DFT results

Compound; Space group; System; measured; Method; Calculated bandgap energy [eV]
Sr2F3Cl; R3m, #160; -; -; PBE0@PBE; 7.97
beta-zirconium nitride iodide; -; -; -; optB88-vdW; 0.72
ordered Sn0.75Ge0.25S2; P2/m, #10; -; -; r2SCAN+D3(BJ); 1.39
B2 TiRu; Pm-3m, #221; (110) slab, 12.9 Å thick film; bulk TiRu (B2, Pm-3m): band gap = 0 eV (a metal, no gap); PBEsol; 0.00
CoAuSi2; Pmn21, #31; (100) slab, 3.5 Å thick film; -; PBEsol; 0.00
HfTiO4; Pmn21; (100) surface, 3.9 Å film; HfTiO4 (orthorhombic, Pbcn): optical gap = 3.42 eV (film, annealed, indirect allowed transition, XPS Hf:Ti 0.38:0.62, optical absorption); PBEsol; 4.28
NbS2Cl2; C2/m; sheet, 1 layer; bulk NbS2Cl2 (C2/m): band gap = 1.89 eV (single crystal, 298 K, indirect, optical absorption); HSE06@PBE; 2.52
Al2TaNbO8; Cmmm, #65; -; -; RPBE; 1.67
InAlO3; Cc; (010) surface, 6.1 Å film; -; HSE06@PBE; 3.60
In5GaAs2PSb3; Pm, #6; -; -; PBE+D4; 0.00
Ge3CSi12; Pm; -; -; PBEsol; 0.00
boron nitride (BN); -; (110) thin film, ca. 8 Å thick; -; PBEsol; 2.37